MACE-MPA-0 (machine-learned potential) run on LiIrGe2O6 (R3) finished: B_0 = 134 GPa
r2SCAN run on Cr5Ru3 (Cmmm, orthorhombic), lattice fixed to that of Cr5Fe3 finished: B_0 = 297 GPa
MACE-MPA-0 (machine-learned potential) run on H4SnNI3 (R3, rhombohedral) finished: B_0 = 9 GPa
r²SCAN+D3(BJ) run on BiSb5Te9 (P3m1, trigonal) finished: B_0 = 31 GPa